compound  space group  system  theory  remark  result
single S atom, free-standing graphene, 21.8° tilt grain boundary of 5- and 7-rings  -  -  rev-vdW-DF2 on r2SCAN+rVV10 geometries  r2SCAN+rVV10 missed the one such barrier measured; bonds of the sheet break open; partly strain, at r2SCAN+rVV10's lattice constant  transition-state energy for permeation relative to the free atom 3.68 eV; energy relative to an adatom on the pristine sheet, at the transition state for passing through 4.52 eV
monoclinic hafnium oxide  P2₁/c  F–Nb defect pair (F_O–Nb_Hf), q = +1, S = 1/2, 3-fold coordinated O site with a mean Hf–O distance of 2.08 Å, approximate C1 symmetry  PBEsol on HSE06 geometries  -  spin population summed over all F atoms 0.04 electrons; spin population summed over all Hf atoms 0.05 electrons; spin population summed over all Nb atoms 0.72 electrons; spin population summed over all O atoms 0.19 electrons
amorphous In-Ga-Zn oxide (In:Ga:Zn = 1:2:1)  -  Ga atom (bonded to 4 O at 1.81 to 1.95 Å), defect-free, quenched sample 5  r²SCAN  such values missed their lab check; a learned potential made the glass  ⁷¹Ga quadrupolar coupling constant C_Q 23.2 MHz; quadrupolar asymmetry 0.63
AlN(0001) with H background coverage around the reaction site  -  reaction OH* + H* → O* + H2(g) (elimination from an adsorbed fragment; the group's H leaves with the other site's H, and its O atom bonds to that site) at two neighbouring top atoms (Al-OH and Al-H), 0.75 ML H coverage, 1.00 nm² surface cell  r2SCAN+rVV10  the surface rearranged as it relaxed  ΔZPE of the activation barrier, relative to the path's initial state -0.08 eV
Ni2Al3  P-3m1  Cu migration by the vacancy mechanism, on Al's site, paired with a vacancy of Al  optB86b-vdW on r2SCAN geometries  the same calculation in r2SCAN missed its lab check  activation energy of diffusion at a fixed vacancy concentration 0.96 eV
ordered In₀.₂₅Al₀.₇₅As  P4̄3m  H substituting for As, chemically ordered alloy, elemental reservoirs (Δμ_i = 0 for all species)  r2SCAN with HSE06 band edges  not checked against measurements  midgap formation energy 3.27 eV; thermodynamically stable charge state at E_F = E_VBM + E_g/2 0.00 e
rhombohedral LaAlO3  R-3c  vacancy of Al, net spin 1 μB at charge 0 and 0 μB at charge -1  HSE06  the same atoms are lower as another defect; one charge is never the lowest (negative U)  (0/−) CTL above the VBM 1.16 eV; (0/−) CTL below the CBM 4.30 eV
the gas-phase protolysis Ru(dmpd)2 + CH3OH → Ru(CH3O)(dmpd) + Hdmpd  -  Hdmpd: 2,4-dimethyl-1,3-pentadiene, dmpd: 2,4-dimethylpentadienyl  ωB97M-V//ωB97X-D3(BJ)  this method missed its lab check on transition metals' reaction enthalpies  ΔH_r(T = 298 K) 141.6 kJ/mol; ΔG_rxn (100 °C, 1 bar) 113.6 kJ/mol; ΔG_rxn (200 °C, 1 bar) 107.2 kJ/mol; ΔG_rxn (300 °C, 1 bar) 101.0 kJ/mol; ΔG_rxn (400 °C, 1 bar) 95.1 kJ/mol
fluorine-passivated α-Al₂O₃(0001) with 10.2 fluorine atoms per nm²  -  reaction AlBr2* + F* + HBr(g) → AlBr3* + HF(g) at a top Al atom (originally bonded to 3 F and 3 O), with surface reconstruction, 1.37 nm² surface cell  r2SCAN+rVV10  not checked against measurements; a state may be metastable; the surface has many rebuilt forms, and lower ones may exist  reaction energy for uptake of the ligand 0.71 eV
TiN (100) (bare starting surface, added hydrogen coverage 8.4 nm⁻²)  -  recoil ejection of TiH from the surface, 8.8 eV recoil of TiH as a whole along the outward surface normal, with 4 Ti-N and 1 Ti-H bonds to the surface and Ti 2.78 Å below the highest atom, 0.71 nm² cell, 0 K, single trajectory  r2SCAN molecular dynamics  -  max atomic displacement (slab atoms, at the time of TiH escape) 0.81 angstrom
a single Mo adatom on one layer of pseudomorphic Ru on W(110)  -  -  transition-state theory on PBEsol  not checked against measurements; a lower route may have been missed; the clean slab's structure differs between functionals; the added element's arrangement is assumed  site-to-site jump frequency per path along the easiest direction at 25 °C 3.5 s⁻¹; site-to-site jump frequency per path along the easiest direction at 100 °C 920 s⁻¹; site-to-site jump frequency per path along the easiest direction at 250 °C 530000 s⁻¹; site-to-site jump frequency per path along the easiest direction at 400 °C 1.8e+07 s⁻¹
bare β-Si3N4(0001)  -  surface N atom (bonded to 2 Si, and to Ti of the adsorbate; 0.3 Å below the adsorbate-free surface's top heavy atom; N-Si 1.70 to 1.75 Å, N-adsorbate Ti 2.13 Å; one of 2 alike) beside reacted Ti(NMe2)4 (split into C6H18N3Ti (on N and Si) and C2H6N (on Si)), coverage 0.67 per nm²  PBEsol ΔSCF on r2SCAN+rVV10 geometries  its lab check passed, but had no case like this; the surface is metastable, as it has a lower form; other products may be lower  BE(N 1s) relative to E_vac of the surface prior to adsorption (single-line experimental calibration) 402.32 eV; N 1s relative binding energy (substrate line set to zero) -0.49 eV
wurtzite beryllium oxide  P6₃mc  B–H defect pair (B_Be–Hᵢ), charge 0, atom: O with 1 B at 1.52 Å and 3 Be at 1.67 to 1.73 Å, 1.5 Å from the defect  PBEsol ΔSCF on r2SCAN geometries  such values missed their lab check  ΔBE(O 1s) vs. defect-free bulk 0.75 eV
single Fe atom adsorbed on Hf(0001)  -  -  GGA-PBEsol  the same calculation in r2SCAN+rVV10 missed its lab check on metal adatoms; the adatom is metastable, as it's lower once it enters or rearranges the surface; functionals disagree on its spin  adatom adsorption energy, E_ads = E(slab+atom) − E(slab) − E(atom) -4.894 eV
aqueous reaction HOCl + H15FOSi10 (SMILES O[Si]1(F)[SiH]2[SiH2][SiH]3[SiH2][SiH]([SiH2]2)[SiH2][SiH]1[SiH2]3) → HCl + H15FO2Si10 (SMILES O[Si]1(F)O[SiH]2[SiH2][SiH]3[SiH2][SiH]([SiH2]2)[SiH2][SiH]1[SiH2]3)  -  un-ionized molecules at 1 M in pure water, without explicit solvation  ωB97M-V/C-PCM//B3LYP-D4  checked against only a few measurements  Gibbs free energy of reaction at 25 °C -437.0 kJ/mol
N₂O* → NO* + N* on Ru(0001) with 2.9 trimethylenemethane units per nm² preadsorbed  -  1.02 nm² cell, tmm: trimethylenemethane  rev-vdW-DF2  -  transition-state N–N bond length for the bond being broken 1.72 angstrom; abs(ν_imag) at the TS, rigid slab 312 1/cm; net atomic Bader charges summed over the adsorbate in the transition state -1.33 e; ΔZPE‡ (forward) -0.02 eV